First-principles data

Ge(111) with a monolayer of H (one on each outermost Ge atom), etch step (*Ge)SiH3 + HCl(g) → *GeH + SiH3Cl(g) (HCl breaking the last Si-Ge back bond), 1.25 nm² cell; RPBE//r2SCAN+rVV10 (remark: not checked against measurements); adsorption energy before reaction (negative if bound): 0.04 eV; reaction energy (from the separated reactants to the separated products): -0.61 eV; reaction energy (from the separated reactants to the adsorbed products, before desorption): -0.45 eV; desorption energy of the gaseous product: -0.16 eV
amorphous SiO2 with 1.4 free OH per nm², etch step (*O)Si(OH)3 + H2O(g) → *OH + Si(OH)4(g) (H2O breaking the last Si-O back bond; once the site has reacted with 2 H2O), at the Si that starts bonded to O at 1.61, O at 1.63, O at 1.63 and O at 1.63 Å, whose 1.63 Å bond breaks, 1.45 nm² cell; HSE06-D3(BJ)//r2SCAN+rVV10 (remark: not checked against measurements; one patch of a glass that a learned potential made; one site of one small amorphous model; the reference surface relaxed to a lower form; the surface is metastable, as it has a lower form); adsorption energy before reaction (negative if bound): -0.67 eV; reaction energy (from the separated reactants to the separated products): 0.94 eV; reaction energy (from the separated reactants to the adsorbed products, before desorption): -0.19 eV; desorption energy of the gaseous product: 1.14 eV